crystal & space group & system & functional & remark & result \\
\hline
chlorine-doped α-Ga$_2$O$_3$ (R-3c), 2.08% O-site substitution, 1.3×10²¹ cm⁻³ & - & periodic charge-neutral doping, pristine r2SCAN lattice constants, SOC not included & r2SCAN & the same calculation in HSE06 missed its lab check & calculated doped-minus-undoped band gap difference using the host-like band edges 0.029 eV \\
gaseous ZnMe(OCH2CF3) & - & name: methyl(2,2,2-trifluoroethoxo)zinc & G0W0@ωB97X-D3(BJ)//ωB97X-D3(BJ) & not checked against measurements & binding energy of occupied level 14 counted down from the HOMO, degenerate levels counted once 17.6 eV; binding energy of occupied level 15 counted down from the HOMO, degenerate levels counted once 18.9 eV; binding energy of occupied level 16 counted down from the HOMO, degenerate levels counted once 20.3 eV; binding energy of occupied level 17 counted down from the HOMO, degenerate levels counted once 22.2 eV; binding energy of occupied level 18 counted down from the HOMO, degenerate levels counted once 22.2 eV; binding energy of occupied level 19 counted down from the HOMO, degenerate levels counted once 24.7 eV \\
aqueous cleavage of the Si-N bond of Si(SiH3)2(NH2)-NHSiH3 (a cluster model of silicon-rich nitride) by water (helped by H3PO4) & - & extra explicit waters: 3, etchant: 1 M, mechanism: associative & ωB97M-V/C-PCM//B3LYP-D4 & this method missed its lab check; the change with temperature is unreliable; probably overstates the barrier, as another protonated group would leave first; ωB97M-V's Si-N barriers are far below those from measured etch rates & lg(k/s⁻¹) per bond from Eyring theory at 80 °C and c(etchant) = 1 mol/L 6.8; lg(k/s⁻¹) per bond from Eyring theory at 160 °C and c(etchant) = 1 mol/L 6.2 \\
MoSi$_2$ & I4/mmm, tetragonal & Nb interstitial migration & RPBE on r2SCAN geometries & not checked against measurements; may not be converged with the cell's size & formation energy of the highest transition state for Nb migration, referenced to bulk Nb 8.29 eV \\
amorphous HfO$_2$ surface with F at an areal density of 6.7 atoms/nm² & - & O atom (bonded to C) of intact adsorbed CO2, adsorbed at an areal density of 0.84/nm² & r2SCAN ΔSCF on r2SCAN+rVV10 geometries & not checked against measurements; one small patch, and a learned potential made the glass; the surface is metastable, as it has a lower form; a bond of the surface opens; less sure, as electrons probably drifted into a level that the hole pulls down & O 1s core-electron binding energy shift (ΔCEBE) relative to O bound to C in an isolated CO$_2$ molecule -0.16 eV; O 1s BE shift due to final-state effects, referenced to O bound to C in CO$_2$ vapor -1.40 eV \\
clean (0001) surface of β-Si$_3$N$_4$ & - & C atom (bonded to 3 H and N; one of 6 alike) of intact adsorbed SiH(NMe2)3, adsorbed at an areal density of 0.67/nm² & HSE06 ΔSCF on r2SCAN+rVV10 geometries & not checked against measurements; the surface is metastable, as it has a lower form; at best metastable, as a reacted form is lower & C 1s core-level shift relative to C bonded to 3 H and N in gas-phase SiH(NMe2)3 0.51 eV \\
surface-bound N atom on a slab of Ti$_5$Si$_3$(0001) with Si and Ti in the top layer & - & N areal density 2.1 nm⁻², minimum-energy site & rev-vdW-DF2 & - & largest atomic displacement in the host lattice 0.21 angstrom; host-lattice strain energy 0.42 eV \\
glassy GeSe$_2$ & - & one Cl2 molecule, min.-energy site, 1 cell, d(center–nearest atom) = 3.47 Å in pristine glass, min. contact d(Cl···Se) = 2.85 Å & r2SCAN on r2SCAN+rVV10 geometries & not checked against measurements; a learned potential made the glass; for the intact gas, which may also react with the glass & E(host + dissolved gas) − E(host) − E(free gas) -0.20 eV \\
ring adsorbate cyclo[CH(SiI)CHCHCHCH] on TiSi$_2$ (C54)(131) (Si/Ti-terminated, a < b < c) & - & - & r2SCAN+rVV10//rev-vdW-DF2 & the same calculation in rev-vdW-DF2 missed its lab check & ΔE$_{form}$ (ref. HI(g), SiH$_4$(g), CH$_4$(g), H$_2$(g)) 3.52 eV \\
amorphous indium gallium zinc oxide with an atomic ratio of In:Ga:Zn = 2:1:3 & - & O atom (bonded to 4 In; 2.79 Å from the defect) at interstitial H (charge -1; as a hydroxyl; nearest metals Zn at 2.5 Å, In at 2.7 Å, Zn at 2.7 Å, Zn at 2.8 Å and In at 3.1 Å) & LAK on r2SCAN geometries & such values missed their lab check; a learned potential made the glass; metals trap two of the electrons, and in HSE06 such forms are almost never as stable as charge +1; includes a lasting rearrangement of the glass & electric quadrupole coupling constant C_Q of the O-17 nucleus 2.27 MHz \\
hexagonal La$_2$O$_3$ & P$\bar{3}$m1, trigonal & Y$_\text{La}$-N$_\text{O}$ pair, charge 0, spin 1/2, on the O site with 6 La at a mean 2.73 Å, about Cs symmetry, nucleus: O with 4 La at 2.36 to 2.45 Å, 5.01 Å from the atom with the most spin, mean of 2 alike & r2SCAN on HSE06 geometries & - & e²qQ/h for ¹⁷O -0.48 MHz; Voronoi spin population of the atom 0.008 electrons \\
scission of surface-bound (CH3)2NNH2 into surface-bound N(CH3)2 and NH2 on Mo(110) predosed with Cl to 8.0 atoms/nm² & - & 1.12 nm² surface supercell & harmonic transition-state theory on r2SCAN+rVV10//rev-vdW-DF2 & the same calculation in rev-vdW-DF2 missed its lab check on clean surfaces' barriers; the layer rearranges into a higher form than its reference, and a lower one may exist; the barrier may be too high, as the path starts above the reactants' lowest state; may be too fast, as any rise to the separated fragments isn't counted & decadic logarithm of the forward rate coefficient in s⁻¹ at 200 °C 4.6; decadic logarithm of the forward rate coefficient in s⁻¹ at 300 °C 6.0; decadic logarithm of the forward rate coefficient in s⁻¹ at 400 °C 6.9 \\
splitting of Si(OH)$_3$–CH$_3$ (a cluster mimicking low-k organosilica) at the Si–C bond by HF$_2$⁻ under aqueous conditions & - & 1 M etchant, no further explicit water, associative path & r2SCAN-D4/SMD//B3LYP-D4 & this method missed its lab check; the change with temperature is unreliable; B3LYP-D4 and ωB97M-V disagree, so the saddle may be misplaced; with so few waters the barrier may be far off & lg(k/s⁻¹) per bond from Eyring theory at 80 °C and c(etchant) = 1 mol/L -7.3 \\
BCl$_3$/TiC(100), clean surface & - & non-dissociative adsorption, θ = 0.82 nm⁻² & vdW-DF2 & - & shortest adsorbate–surface Cl–Ti distance 2.52 angstrom \\
GaAs(110) passivated with one OH group on every outermost Ga and one H atom on every outermost As & - & band of the skeletal bend at Mo bonded to Cl and three O (mixed with the skeletal bend at Ga bonded to three As and O; one mode per cell) at the reacting site after the step O-H* + MoO2Cl2 → O-MoO2Cl* + HCl, lateral cell size 1.4 nm² & r2SCAN+rVV10 & the product may have lower forms & vibrational frequency in the harmonic approximation 336 1/cm; harmonic frequency with H replaced by D 333 1/cm \\
interstitial O near the interface of SiO$_2$ on Si$_{0.75}$Ge$_{0.25}$(001) strained to Si & - & 8.5 Å into the Si0.75Ge0.25 from interface 1, bonded to 2 Si at charge 0, Fermi level at the VBM of Si0.75Ge0.25, against O2 molecules & r2SCAN & one site in one model; not converged with the cell's size; not checked against measurements & defect formation energy E$_f$ for q = 0 -2.98 eV \\
(110) face of bare copper & - & ordered monolayer of the thiol C4H10S (R-SH → RS* + ½ H2, R = butyl) & optB88-vdW on rev-vdW-DF2 geometries & this kind of calculation missed its lab check; without the metal adatoms that real thiolates bind & packing density with the lowest energy per molecule among 3.72, 4.46 and 5.58 4.46 molecules/nm² \\
hydroxylated (101) face of α-cristobalite SiO$_2$ with 4.9 OH nm⁻² present as single silanols & - & band of the Si-O stretch of OH bonded to Si (mixed with the bend of OH bonded to Si; motion of the slab's own bonds; the lower in wavenumber of 2 such; 2 modes per cell) at the reacting site after the step O-H* + MoOCl4 → O-MoOCl3* + HCl, lateral cell size 1.6 nm² & PBEsol & not checked against measurements; the product may have lower forms; less sure, as it couples to atoms that were held; rough, from few k-points & infrared intensity per cell, sum of the two in-plane polarizations 820 km/mol \\
a free-standing (001) film of 6 cation layers cut from monoclinic (P21/c) Hf0.5Zr0.5O2 & - & Hf and Zr in alternate planes, 2×1 cell, bare, doped with 2 Ga for Hf and 1 O vacancy per 53 Å² cell, dopants in the outermost cation layer at the face with the lower vacuum level before doping & PBEsol on r2SCAN+rVV10 geometries & the same calculation in r2SCAN+rVV10 missed its lab check; the doped film is only metastable with the dopants in the middle & Ga dopant segregation energy referenced to the mid-film position, negative for favorable segregation -0.996 eV per Ga \\
N transport along the Σ11 (113)/[1$\bar{1}$0] symmetric tilt grain boundary in face-centred cubic Ir & - & - & PBEsol & the same calculation in r2SCAN missed its lab check & solute segregation energy from the preferred site in bulk iridium (negative for binding) -0.61 eV \\
diamond (C) & - & substitutional Mn, net magnetization 2 μB (q = +1), 1 μB (q = 0) & DD-r2SCAN & such values missed their lab check & PL band width W(0 K) for electron capture by the +1 state 0.19 eV; FWHM at 0 K of the luminescence from hole capture by a centre of charge 0 0.19 eV \\
reaction Ru(EtCp)2* → Ru(EtCp)* + (EtCp)* on Ru(0001) precovered with 3.8 CO per nm² & - & simulation cell of 1.59 nm² in the surface plane & optB88-vdW//rev-vdW-DF2 & the same calculation in rev-vdW-DF2 missed its lab check on clean surfaces' barriers; any barrier to entering the layer is left out; the saddle is mainly another motion than the bond's breaking & saddle-point energy with respect to the gaseous reactant -0.55 eV \\
RhCl(PF3)2 + HN(CH3)2 → Rh(N(CH3)2)(PF3)2 + HCl (protonolysis, gas phase) & - & - & collision-limit rate theory on ωB97M-V//ωB97X-D3(BJ) & this method missed its lab check on rates; no saddle was found, and the real rate may be far lower; the pair may be trapped as a complex & log10 k$_∞$ at 100 °C (upper limit, k$_∞$ in cm³ molecule⁻¹ s⁻¹) -21.2; log10 k$_∞$ at 200 °C (upper limit, k$_∞$ in cm³ molecule⁻¹ s⁻¹) -19.0; log10 k$_∞$ at 300 °C (upper limit, k$_∞$ in cm³ molecule⁻¹ s⁻¹) -17.6; log10 k$_∞$ at 400 °C (upper limit, k$_∞$ in cm³ molecule⁻¹ s⁻¹) -16.5 \\
alpha-Al2O3 & R-3c & Mg on Al's site next to Si on Al's site, charge 0, atom: Si with 6 O at 1.80 to 1.84 Å, part of the defect & r2SCAN & - & net Bader charge on Si in the ground state 3.21 e \\